Calculations on intermetallic MgIr8 in I4/mmm with r²SCAN yield a density of 19.95 g/cm³, a mean distance to the nearest neighbour of 2.675 Å, a lattice constant a of 8.199 Å, a lattice constant c of 3.868 Å and a mean distance from the Ir site to its 12 nearest neighbours of 2.731 Å.

With HSE, we obtain for SrMgTi2N4 in P4mm an energy of formation of -1.29 eV per atom.

Calculations on intermetallic PdIn5 in P4/mmm (+1.5% [110] uniaxial strain) with GGA-PBEsol yield a density of states within about 0.2 eV of the Fermi level of 0.378 states/eV per atom, an energy relative to the unstrained cell of 0.804 meV/atom and a uniaxial stress, positive in tension of 0.683 GPa.

Calculations on Fe6AlSi (iron aluminum silicide) in P4/mmm with GGA-PBEsol (remark: without LO-TO splitting) yield a top optical phonon of 370 cm⁻¹.